YCoAl₂ [Cmcm]
functional: PET-OMat-S (machine-learned potential)
formation enthalpy: -0.54 eV/atom

β-Fe2PO5 [I41/amd]
functional: WC
remark: not the ground state; doubtful: it includes the strain energy of another functional's geometry
formation enthalpy: -1.66 eV/atom

Cd₂SSe [P3m1]
functional: PET-MAD-S 1.6 (machine-learned potential)
formation enthalpy: -0.79 eV/atom

Mg₂NbO₃ [P3̄m1]
functional: RPA@r2SCAN
formation enthalpy: -2.63 eV/atom

PtAu₂InBi [P3m1]
functional: PBEsol
formation enthalpy: 0.05 eV/atom

Sc₂NAs [R3̄m]
functional: RPA@r2SCAN
formation enthalpy: -1.52 eV/atom

Co₃FePdNi₃ [P4mm]
functional: r2SCAN
remark: doubtful: it includes the strain energy of another functional's geometry
formation enthalpy: 0.01 eV/atom

BaNiGe₂ [Cmcm]
functional: SOGGA
formation enthalpy: -0.52 eV/atom